Calculations on a Ge substitutional on As (GeAs) (site 3 of 3) in Al6As3PSb2 (space group P1) (1 out of 6) with GGA-PBE yield a unit-cell edge length a of 4.127 Å, a b of 7.126 Å, a unit-cell edge length c of 11.08 Å, an avg. dopant–NN distance (4 neighbors) of 2.453 Å and a relative change in mean atomic volume of 0.032 %.
With GGA-PBEsol, we obtain for NNbTa (space group Cm) a unit-cell edge length a of 5.261 Å, a b of 9.114 Å, a unit-cell edge length c of 4.935 Å and a β (conventional cell) of 90.01 degrees.
With GGA-PBEsol, we obtain for an In substitutional on Sn (InSn) in kesterite-type Cu2Se4SnZn (1 out of 4) a unit-cell edge length a of 5.646 Å, a unit-cell edge length c of 11.38 Å, an avg. dopant–NN distance (4 neighbors) of 2.592 Å and a relative change in mean atomic volume of -0.299 %.
Calculations on Ge3N8Si3 (space group R-3m) with GGA-PBE yield a unit-cell edge length a of 5.695 Å, a unit-cell edge length c of 13.94 Å, a mass density of 5.268 g/cm3, an avg. NN distance rNN of 1.850 Å and an avg. distance from Si to its 4 NNs of 1.848 Å.